Al-site S in the Σ5 (310)/[001] symmetric tilt GB of RuAl with the CsCl structure, solute coverage of 1.18 nm⁻² by RPBE (remark: not checked against measurements) → segregation energy from the same sort of site in bulk RuAl (negative if bound) (most stable site) -0.96 eV